Simulation summary

LAK gives a neutral hafnium vacancy defect (VHf) in Hf4Ru7Si6 (Im-3m) (cell size N_atoms = 34) a mean density of states in a window of roughly ±0.4 eV centred on E_F of 0.614 states/eV per atom.
r²SCAN gives a neutral nitrogen vacancy defect (VN) (next to 4 Sc and 2 Ti) in N8Sc5Ti3 (R-3m) (cell size N_atoms = 32) a mean density of states in a window of roughly ±0.4 eV centred on E_F of 0.288 states/eV per atom.
r²SCAN+SOC predicts that a neutral tellurium-on-selenium antisite (TeSe) in PSc6Se2Te3 (C2/m) (cell size N_atoms = 36) has a mean density of states in a window of roughly ±0.4 eV centred on E_F of 0.449 states/eV per atom.
vdW-DF predicts that titanium substituting for chromium (TiCr) (site 1 of 2) in Cr3Se4 (P-1) (substituted fraction x = 1/12) has a mean density of states in a window of roughly ±0.4 eV centred on E_F of 0.458 states/eV per atom, a spin polarisation of the electronic states near the Fermi level of -11.30 %, a total magnetization of the cell of 2.384 μ_B and a highest spin moment of any atom of 3.549 μ_B.
HISS predicts that a neutral Mg-on-Ga antisite in MgGa12 (Im-3) (26-atom cell) has a mean density of states in a window of roughly ±0.4 eV centred on E_F of 0.289 states/eV per atom.
r²SCAN predicts that C5Ti3V2 (C2/m) has a mean density of states in a window of roughly ±0.4 eV centred on E_F of 0.338 states/eV per atom.
r²SCAN+SOC gives germanium substituting for silicon (GeSi) (site 2 of 2) in C5Si2TiW2 (R3m) (substituted fraction x = 1/8) a mean density of states in a window of roughly ±0.4 eV centred on E_F of 0.360 states/eV per atom.
r²SCAN+D4 gives a neutral gold-on-silver antisite (AuAg) in Ag3Al2Au3 (P-62m) (cell size N_atoms = 24) a mean density of states in a window of roughly ±0.4 eV centred on E_F of 0.204 states/eV per atom.
SCAN predicts that Ag7AuSn (Imm2) has a mean density of states in a window of roughly ±0.4 eV centred on E_F of 0.260 states/eV per atom.
r²SCAN predicts that Na substituting for Zr in ZrTa3Nb4 (P4/mmm) (1 in 4) has a mean density of states in a window of roughly ±0.4 eV centred on E_F of 1.326 states/eV per atom.
DFT-LDA predicts that a neutral cobalt vacancy defect (VCo) (site 2 of 4) in Co8Sc3Zr (R3m) (cell size N_atoms = 36) (remark: doubtful: the cells may be in different spin or electronic states, so their differences needn't come from the stated change) has a mean density of states in a window of roughly ±0.4 eV centred on E_F of 1.294 states/eV per atom.
r²SCAN predicts that germanium substituting for aluminum (GeAl) (4-fold site) in Al3Cu4GaY2 (C222) (substituted fraction x = 1/9) has a mean density of states in a window of roughly ±0.4 eV centred on E_F of 0.434 states/eV per atom.
GGA-PBEsol gives S4Se4UZr3 (Pm) a mean density of states in a window of roughly ±0.4 eV centred on E_F of 0.617 states/eV per atom, a spin polarisation of the electronic states near the Fermi level of 80.93 %, a highest spin moment of any atom of 1.651 μ_B and a mixing energy relative to USSe and ZrSSe in the Pnma structure of 30.73 meV per atom.
HSE06+D3(BJ) predicts that a neutral Te vacancy (6-fold site) in BiSb2Te4 (R-3m) (28-atom cell) has a mean density of states in a window of roughly ±0.4 eV centred on E_F of 0.112 states/eV per atom.
HSEsol predicts that iron substituting for copper (FeCu) (14-fold site) in Al6Cu2RuW (C2) (substituted fraction x = 1/6) has a mean density of states in a window of roughly ±0.4 eV centred on E_F of 0.327 states/eV per atom.
GGA-PBEsol gives tantalum substituting for tungsten (TaW) in O12W4Zr (I4/mmm) (substituted fraction x = 1/8) a mean density of states in a window of roughly ±0.4 eV centred on E_F of 0.250 states/eV per atom.